Calculated properties

PhSH adsorbed on bare W(110) (coverage 0.88 per nm², reacted: split into C6H5S (on W) and H (on W), 1 S-H bond opened) was studied in r²SCAN+rVV10 (remark: this method missed its lab check; other products may be lower), where its reactive adsorption energy E_ads vs. gas-phase adsorbate (more negative = stronger binding) equals -5.91 eV.
Within RPBE-D3//r²SCAN+rVV10, CF3COOH on α-cristobalite SiO2(101) with 2.4 trimethylsiloxy and 2.4 OH groups per nm² (coverage 0.61 per nm², reacted: C3H4O2F3 (with CH3 from the surface, on Si)) (remark: not checked against measurements; one of several forms of this termination; other products may be lower) is found to have a reactive adsorption energy E_ads vs. gas-phase adsorbate (more negative = stronger binding) of -1.21 eV.
GeCl4 adsorbed on bare Si(100), with buckled dimers (p(2×2)) (coverage 0.85 per nm², reacted: split into GeCl2 (on Si) and 2 × Cl (on Si), 2 Ge-Cl bonds opened) was studied in rev-vdW-DF2//r²SCAN+rVV10 (remark: the same calculation in r2SCAN+rVV10 missed its lab check; other products may be lower), where its reactive adsorption energy E_ads vs. gas-phase adsorbate (more negative = stronger binding) equals -4.89 eV.
Within r²SCAN+rVV10, AlMe3 adsorbed on amorphous Al2O3 with 7.2 OH per nm² (coverage 0.90 per nm², reacted: split into AlC2H6 (on O) and CH3 (on Al), 1 Al-C bond opened) (remark: not checked against measurements; one small patch, and a learned potential made the glass; counts from the monomer, though the vapour can be largely dimers; the surface is metastable, as it has a lower form; other products may be lower) is found to have a reactive adsorption energy E_ads vs. gas-phase adsorbate (more negative = stronger binding) of -1.95 eV.
F2/hydroxylated m-HfO2(-111), OH density 2.3 nm⁻² terminal and 2.3 nm⁻² bridging (coverage 0.76 per nm², reacted: split into 2 × F (on Hf), 1 F-F bond opened) was studied in ωB97M-V//r²SCAN+rVV10 (remark: not checked against measurements; other products may be lower), where its reactive adsorption energy E_ads vs. gas-phase adsorbate (more negative = stronger binding) equals -4.61 eV.
Within vdW-DF2, GeH4 on a (2×2)-O overlayer at fcc hollows on Ir(111), θ_O = 1/4 ML (coverage 0.98 per nm², reacted: split into GeH2 (on Ir) and 2 × H (on Ir), 2 Ge-H bonds opened) (remark: not checked against measurements; other products may be lower) is found to have a reactive adsorption energy E_ads vs. gas-phase adsorbate (more negative = stronger binding) of -1.39 eV.
Within RPBE-D3//r²SCAN+rVV10, SiCl4 on clean AlN(10-10) (coverage 1.08 per nm², reacted: split into SiCl3 (on Al and N) and Cl (on Al), 1 Si-Cl bond opened) (remark: not checked against measurements; other products may be lower) is found to have a reactive adsorption energy E_ads vs. gas-phase adsorbate (more negative = stronger binding) of -3.30 eV.
Within vdW-DF2, F2 on the (0001) surface of θ-TaN with a full NH layer in the positions of the next N (coverage 1.12 per nm², reacted: split into 2 × F (on Ta), 1 F-F bond opened) (remark: not checked against measurements; an idealized termination) is found to have a reactive adsorption energy E_ads vs. gas-phase adsorbate (more negative = stronger binding) of -7.98 eV.
Within r²SCAN+rVV10, Zr(NEtMe)4 adsorbed on amorphous InGaZnO4 with 6.9 OH per nm² (coverage 0.43 per nm², reacted: ZrC12H33N4 (with H from the surface, on Ga and O)) (remark: not checked against measurements; one small patch, and a learned potential made the glass; the surface is metastable, as it has a lower form; other products may be lower) is found to have a reactive adsorption energy E_ads vs. gas-phase adsorbate (more negative = stronger binding) of -3.72 eV.
ZnMe2 adsorbed on bare Rh(111) (coverage 1.01 per nm², reacted: split into ZnCH3 (on Rh) and CH3 (on Rh), 1 Zn-C bond opened) was studied in rev-vdW-DF2 (remark: the same calculation in r2SCAN+rVV10 missed its lab check), where its reactive adsorption energy E_ads vs. gas-phase adsorbate (more negative = stronger binding) equals -1.95 eV.
CF on Ru(0001) bearing a (2×2) quarter layer of O at hcp sites (coverage 0.99 per nm², reacted: split into CO (with O from the surface, on Ru) and F (on Ru), 1 C-F bond opened) was studied in rev-vdW-DF2 (remark: not checked against measurements; other products may be lower), where its reactive adsorption energy E_ads vs. gas-phase adsorbate (more negative = stronger binding) equals -5.49 eV.
Within rev-vdW-DF2//r²SCAN+rVV10, SiMe3Cl adsorbed on hydroxylated wurtzite ZnO(10-10), with 3.0 terminal OH, 3.0 bridging OH and 3.0 H2O per nm² (coverage 0.75 per nm², reacted: split into SiC3H10O (with OH from the surface, unbound) and Cl (on Zn), 1 Si-Cl bond opened) (remark: not checked against measurements; other products may be lower) is found to have a reactive adsorption energy E_ads vs. gas-phase adsorbate (more negative = stronger binding) of -1.19 eV.
Within rev-vdW-DF2, PCl3 adsorbed on bare Mo(110) (coverage 0.89 per nm², reacted: split into P (on Mo) and 3 × Cl (on Mo), 3 P-Cl bonds opened) (remark: the same calculation in r2SCAN+rVV10 missed its lab check) is found to have a reactive adsorption energy E_ads vs. gas-phase adsorbate (more negative = stronger binding) of -8.16 eV.
Within RPBE-D3//r²SCAN+rVV10, Si2H6 on Ge(100)-(2×1) with each dimer atom capped by a single Cl (coverage 0.78 per nm², reacted: split into SiH3Cl (with Cl from the surface, unbound) and SiH3 (on Ge), 1 Si-Si bond opened) (remark: not checked against measurements; other products may be lower) is found to have a reactive adsorption energy E_ads vs. gas-phase adsorbate (more negative = stronger binding) of -0.88 eV.
H2S on clean TiC(100) (coverage 0.82 per nm², reacted: split into SH (on C and Ti) and H (on C), 1 S-H bond opened) was studied in rev-vdW-DF2 (remark: the same calculation in r2SCAN+rVV10 missed its lab check; other products may be lower), where its reactive adsorption energy E_ads vs. gas-phase adsorbate (more negative = stronger binding) equals -0.97 eV.
AlMe2(OiPr) adsorbed on β-Si3N4(0001) with 6.0 F and 6.0 NH per nm² (coverage 0.67 per nm², reacted: split into AlC4H10OF (with F from the surface, on F) and CH3 (on Si), 1 Al-C bond opened) was studied in r²SCAN+rVV10 (remark: not checked against measurements; counts from the monomer, though the vapour can be largely dimers; other products may be lower), where its reactive adsorption energy E_ads vs. gas-phase adsorbate (more negative = stronger binding) equals -1.36 eV.
the CCl4 adsorption complex on clean Cu(111) (coverage 1.14 per nm², reacted: split into CCl2 (on Cu) and 2 × Cl (on Cu), 2 C-Cl bonds opened) was studied in r²SCAN+rVV10 (remark: this method missed its lab check; other products may be lower), where its reactive adsorption energy E_ads vs. gas-phase adsorbate (more negative = stronger binding) equals -1.85 eV.
SiH3(NEt2) adsorbed on hydroxylated anatase TiO2(001), with 4.7 terminal OH per nm² (coverage 0.78 per nm², reacted: SiC4H14N (with H from the surface, unbound)) was studied in ωB97M-V//r²SCAN+rVV10 (remark: not checked against measurements; the real surface's reconstruction is left out; other products may be lower), where its reactive adsorption energy E_ads vs. gas-phase adsorbate (more negative = stronger binding) equals -0.99 eV.
AsH3 adsorbed on bare C54-TiSi2(001) (coverage 0.64 per nm², reacted: split into AsH2 (on Si and Ti) and H (on Si and Ti), 1 As-H bond opened) was studied in optB88-vdW (remark: not checked against measurements; the thin slab distorts; the surface is metastable, as it has a lower form; other products may be lower), where its reactive adsorption energy E_ads vs. gas-phase adsorbate (more negative = stronger binding) equals -1.29 eV.
Within vdW-DF2, BuSH adsorbed on bare RuO2(110) (coverage 0.85 per nm², reacted: split into C4H9S (on Ru) and H (on O), 1 S-H bond opened) (remark: the same calculation in r2SCAN+rVV10 missed its lab check; other products may be lower) is found to have a reactive adsorption energy E_ads vs. gas-phase adsorbate (more negative = stronger binding) of -2.17 eV.
O3 on Si0.5Ge0.5(100) whose Si–Ge dimers carry OH on Si and H on Ge, alternating sides along the row (coverage 0.82 per nm², reacted: split into 3 × O (on Si), 2 O-O bonds opened) was studied in RPBE-D3//r²SCAN+rVV10 (remark: not checked against measurements; one random arrangement of the alloy; other products may be lower), where its reactive adsorption energy E_ads vs. gas-phase adsorbate (more negative = stronger binding) equals -10.71 eV.
SiHMe3 adsorbed on bare β-Ga2O3(010) (coverage 0.73 per nm², reacted: split into SiC3H9 (on O) and H (on Ga), 1 Si-H bond opened) was studied in r²SCAN+rVV10 (remark: not checked against measurements; the surface is metastable, as it has a lower form; other products may be lower), where its reactive adsorption energy E_ads vs. gas-phase adsorbate (more negative = stronger binding) equals -3.05 eV.